{"formula": "Pd3AgCu2Sn2", "sg": "#6", "case": "biaxially strained by +1.6% in the (001) plane", "xc": "GGA-PBE", "remark": "doubtful", "shortest distance from Cu to its first shell of neighbours [Å]": 2.730}
{"formula": "YNbO4", "sg": "P2/c", "case": "-1% biaxial strain in the (010) plane", "xc": "GGA-PBEsol", "energy relative to the unstrained cell [meV/atom]": 2.776, "mean in-plane stress, positive in tension [GPa]": -3.481}
{"formula": "Zr2N", "sg": "P42/mnm", "xc": "GGA-PBEsol", "density [g/cm³]": 6.918, "mean distance to the nearest neighbour [Å]": 2.249, "lattice constant a [Å]": 5.367, "lattice constant c [Å]": 3.274, "mean distance from the Zr site to its 3 nearest neighbours [Å]": 2.251}
{"formula": "SiO2", "sg": "#182", "xc": "GGA-PBE", "mean electronic relative permittivity": 2.147, "long-wavelength refractive index (mean over directions)": 1.465, "birefringence (extraordinary less ordinary index)": 0.007, "observed": "SiO2 (amorphous): refractive index 1.46 (infrared); SiO2 (phase not stated): electronic permittivity 2.3 (from n squared); SiO2 (quartz (amethyst), P3121): size of the birefringence 0.009 (single crystal)"}